DFT results

We ran DFT (r2SCAN) on CaMgSn [F-43m] and found that its formation energy is -0.56 eV per atom. We ran DFT (r2SCAN) on Zr4PtSi4 [C2/m] and found that its formation energy is -1.05 eV per atom. We ran DFT (r2SCAN) on CsMnF4 [Pbam] and found that its formation energy is -3.01 eV per atom. We ran r2SCAN+rVV10 on Rb3WTe4 [Cmcm] and found that its formation energy is -0.66 eV per atom. When MnFeS2 [P-4m2] is calculated with DFT (r2SCAN), the formation energy is -0.80 eV per atom. When RbBeP [C2/m] is calculated with r2SCAN+rVV10, the formation energy is -0.59 eV per atom. When Co2BO4 [Imma] is calculated with r2SCAN+U, the formation energy is -1.54 eV per atom. When RaCeO3 [Imma] is calculated with DFT (r2SCAN), the formation energy is -3.37 eV per atom. We ran r2SCAN+rVV10 on cobalt phosphosulphide [Pca21] and found that its formation energy is -0.65 eV per atom. When Mg2Ni3FeO8 [R3m] is calculated with DFT (r2SCAN), the formation energy is -1.73 eV per atom. We ran DFT (r2SCAN) on Zr5C4O [C2/m] and found that its formation energy is -1.43 eV per atom. We ran B3LYP on NiCO3 [R-3c] and found that its formation energy is -1.50 eV per atom. When it is measured, the formation enthalpy is -694.5 kJ/mol (298.15 K). When Fe(CN)2 [P42/mnm] is calculated with DFT (r2SCAN), the formation energy is 0.40 eV per atom. When Be2AlCN [Pnma] is calculated with DFT (r2SCAN), the formation energy is -0.69 eV per atom. When antiperovskite Mn3GaC (NSP calculation) is calculated with DFT (r2SCAN), the formation energy is 0.26 eV per atom. When YbMgGa [Pnma] is calculated with DFT (r2SCAN), the formation energy is -0.44 eV per atom. We ran DFT (r2SCAN) on Li7AsF4 [P4/mmm] and found that its formation energy is -2.29 eV per atom. We ran r2SCAN+U on CrV7O8 [C2/m] and found that its formation energy is -2.05 eV per atom. When Li2MnOS [I4/mmm] is calculated with DFT (r2SCAN), the formation energy is -1.65 eV per atom. We ran DFT (PBE) on RhBe4Ga [F-43m] and found that its formation energy is -0.39 eV per atom. When Al3Sn7 [C2/m] is calculated with DFT (r2SCAN), the formation energy is 0.07 eV per atom. When TiNbC2 [I41/amd] is calculated with DFT (r2SCAN), the formation energy is -0.85 eV per atom. When Ca5B3N6 [Im-3m] is calculated with r2SCAN+rVV10, the formation energy is -1.31 eV per atom. We ran DFT (r2SCAN) on Eu2CdN2 [I4/mmm] and found that its formation energy is -0.80 eV per atom. We ran DFT (r2SCAN) on Th2NiBi2F2 [P-4m2] and found that its formation energy is -1.83 eV per atom. When Cd3BeS4 [Pmn21] is calculated with r2SCAN+rVV10, the formation energy is -0.88 eV per atom. When ErCrO4 [I41/a] is calculated with r2SCAN+U, the formation energy is -2.81 eV per atom. We ran DFT (r2SCAN) on AlPO4 [C222] and found that its formation energy is -2.83 eV per atom. Measurements on AlPO4 (berlinite, P3121) find a formation enthalpy of -1733.4 kJ/mol (298.15 K). We ran DFT (PBE) on Re3Ir [P63/mmc] and found that its formation energy is -0.22 eV per atom. We ran HSE06+D3 on (PCl3)(BrCl) [Cm] and found that its formation energy is -0.56 eV per atom. When YZr3C3N [P4/mmm] is calculated with DFT (r2SCAN), the formation energy is -1.19 eV per atom. We ran r2SCAN+rVV10 on Sc2TeI2 [R-3m] and found that its formation energy is -1.32 eV per atom.